Calculated properties

compound & case & method & isotropic ¹⁷O HFCC [MHz] & ¹⁷O dipolar hyperfine coupling T (A∥ = a$_{iso}$ + 2T) [MHz] & ¹⁷O quadrupole coupling constant [MHz] & spin density integrated over the atom's Voronoi cell [electrons] \\
\hline
low quartz (silicon(IV) oxide) & F–N complex (F$_{\mathrm{i}}$–N$_{\mathrm{O}}$), charge +1, spin 1/2, about C1 symmetry, nucleus: O with 2 Si at 1.58 to 1.64 Å, 2.63 Å from the atom with the most spin & DD-PBE0 on HSE06 geometries & -4.93 & -3.19 & -5.00 & 0.015 \\